Calculated properties

Compound	Symmetry	Case	Theory	Remark	Result
4H-carborundum	P6_3mc	Ga-vacancy pair (Ga(Si)–V(Si)), at the h site of Si and the k site of Si, spin moment 3 μB in charge state -2 and 2 μB in charge state -3	HSE06 hybrid DFT	the spin is unsure; the pair isn't bound at some charges; such values missed their lab check	emission width at 0 K (hole capture at charge -3) 0.38 eV
hexagonal lanthanum sesquioxide	P-3m1	vanadium-on-La substitution, spin state with total moment 0 μB for defect charge +2 and 1 μB for defect charge +1	HISS	such values missed their lab check	emission width at 0 K (electron capture at charge +2) 0.58 eV
hafnium zirconate	Pc	vacancy-vacancy pair (V(O)–V(Zr)), O site, 1 Hf + 2 Zr neighbours at a mean 2.11 Å, net moment 0 μB at charge -2 and 1 μB at charge -3	DD-r²SCAN	the host also self-traps holes; such values missed their lab check	emission width at 0 K (hole capture at charge -3) 0.53 eV
magnesium monoxide	-	Zr-on-Mg substitution, spin state with total moment 1 μB for defect charge +1 and 2 μB for defect charge 0	DD-r²SCAN	such values missed their lab check	emission width at 0 K (hole capture at charge 0) 0.76 eV
aluminium nitride	-	Hf-vacancy pair (Hf(Al)–V(N)), spin state with total moment 0 μB for defect charge +2 and 1 μB for defect charge +1	DD-r²SCAN	the pair isn't bound at some charges; such values missed their lab check	emission width at 0 K (electron capture at charge +2) 0.51 eV; emission width at 0 K (hole capture at charge +1) 0.51 eV
carbon	Fd-3m	substitutional Au, spin state with total moment 2 μB for defect charge +1 and 3 μB for defect charge 0	HISS	the spin is unsure; such values missed their lab check	emission width at 0 K (electron capture at charge +1) 0.18 eV; emission width at 0 K (hole capture at charge 0) 0.19 eV
m-hafnium(IV) oxide	-	Ti-N pair (Ti(Hf)–N(i)), N↑ − N↓ equivalent to 1 μB at q = -2 and 0 μB at q = -3, higher-lying local minimum at q = -2	DD-r²SCAN	one charge is never the lowest (negative U); the same atoms are lower as another defect; the host also self-traps holes; such values missed their lab check	emission width at 0 K (hole capture at charge -3) 0.53 eV
bixbyite diindium trioxide	Ia-3	Tc-on-In substitution, In site type: 6 × O at mean 2.18 Å, spin polarization 2 μB at q = +2 and 3 μB at q = +1, metastable minimum used for q = +2	HISS	such values missed their lab check	emission width at 0 K (electron capture at charge +2) 0.57 eV
alpha-aluminum(III) oxide	-	Ga-H pair (Ga(Al)–H(i)), spin state with total moment 1 μB for defect charge 0 and 0 μB for defect charge -1	r2SCAN meta-GGA	one charge is never the lowest (negative U); such values missed their lab check	emission width at 0 K (electron capture at charge 0) 0.79 eV; emission width at 0 K (hole capture at charge -1) 0.73 eV
diamond cubic Si	Fd-3m	Al on Si's site next to Al on Si's site, net spin 0 μB at charge 0 and 1 μB at charge -1	r2SCAN meta-GGA	such values missed their lab check	emission width at 0 K (electron capture at charge 0) 0.18 eV
zinc telluride	-	Sb-on-Zn substitution, spin state with total moment 1 μB for defect charge +2 and 0 μB for defect charge +1	HISS	such values missed their lab check	emission width at 0 K (electron capture at charge +2) 0.15 eV
rutile titanium(IV) oxide	-	Os-on-Ti substitution, spin state with total moment 2 μB for defect charge 0 and 1 μB for defect charge -1	HISS	depends on the cell's size; the host also self-traps holes; such values missed their lab check	emission width at 0 K (hole capture at charge -1) 0.54 eV